DFT results

| Formula | Symmetry | Case | Method | Remark | Result |
|---|---|---|---|---|---|
| ZrPd2Ag | P4/mmm | (110) facet, 4.8 Å slab | DFT-PBEsol | - | theoretical bandgap energy 0.00 eV |
| ordered In0.25Ga0.75Se | Cm | atomically thin sheet, 2L | SCAN+rVV10 | doubtful | IP 5.90 eV |
| Zr6NO | P-31c | P_{O}, 1 out of 4 | DFT-r2SCAN | - | a 5.699 Å; c-axis lattice parameter 10.64 Å; average of the 6 shortest interatomic distances from the doping site 2.503 Å; volume change per atom 3.170 % |
| Ti5InBi2 | I4/mcm | (101) surface, 12.0 Å film | DFT-r2SCAN | - | surface energy σ 1.24 J m⁻² |
| ordered Mg0.2Cd0.8Se | Cm | (010) facet, 8.6 Å slab | PET-OMat-S+D3(BJ) (machine-learned potential) | - | surface energy σ 0.48 J m⁻² |
| ScNiAl2 | - | (001) surface slab, t ≈ 13 Å, outermost Al atoms replaced with Ga | DFT-r2SCAN | - | WF 4.33 eV |
| Y3Ni2CuAl3 | - | (10-10) film, about 12 Å thick (on the ordered crystal's own axes) | DFT-HSE06 | - | theoretical bandgap energy 0.00 eV |
| ordered LaP0.2Sb0.8 | I4/mmm | (110) facet, 12.7 Å slab | r²SCAN+D4 | - | density of states within about 0.2 eV of the Fermi energy 0.055 states/eV per atom |
| CrPt9Ga2 | P4/mmm | Cd_{Ga}, 1 out of 8 | PET-OMat-S (machine-learned potential) | - | substitutional energy 0.99 eV |
| Mg2ZnSi | Amm2 | (010) facet, 7.8 Å slab | HISS | - | theoretical bandgap energy 0.00 eV |
| Y6In2N | Fm-3m | (111) facet, 22.1 Å slab | DFT-HSE06 | doubtful: it includes the strain energy of another functional's geometry | surface energy σ 1.02 J m⁻² |
| MnFePtNi3 | P4mm | (110) surface, 7.4 Å film | HSEsol | - | density of states within about 0.2 eV of the Fermi energy 0.253 states/eV per atom; electron spin polarization in an energy window around E_F -5.14 %; maximum atom-resolved spin moment 4.277 μ_B |